Simulation summary

Formula  Space group  System  Method  Remark  Spin polarization P close to the Fermi level [%]  Total magnetic moment per cell [Bohr magnetons]  Largest single-site spin moment (m_max) [Bohr magnetons]
Co3Si  P63/mmc  In substituting for Si, 1 in 6  r2SCAN meta-GGA  -  -60.43  25.44  1.525
Mg3Gd  Fm-3m  Ca substituting for Gd, 1 in 8  r2SCAN meta-GGA  not the ground state  3.89  51.91  7.313